Simulation summary

- SiI2OH/MoSi2(10-11) (hexagonal phase, Si termination): rev-vdW-DF2 nearest surface Si distance from adsorbate O 1.88 Å, nearest surface Mo distance from adsorbate Si 2.46 Å, shortest silicon-silicon bond from adsorbate to surface 2.77 Å, d(O–H) in the adsorbate 0.98 Å, d(O–Si) in the adsorbate 1.85 Å, largest Si-I bond length inside the adsorbate 2.61 Å